Computed values

bilayer of α-In2Se3-type In2S3 (fourfold side down) on α-In2Se3-type In2S3 (fourfold side up) midway between AcBbA BcCaB and AcBbA CaAbC stacking, at -2% biaxial strain, sites lettered from the bottom, anions in capitals
functional: HSE06-D3(BJ) on r2SCAN+rVV10 geometries
remark: not checked against measurements; a layer's own planes slip at some shifts, so it may keep its form only by symmetry; sensitive to the layer spacing, which this method didn't relax
energy difference from the AcBbA BcCaB-stacked bilayer: 24.78 meV per unit cell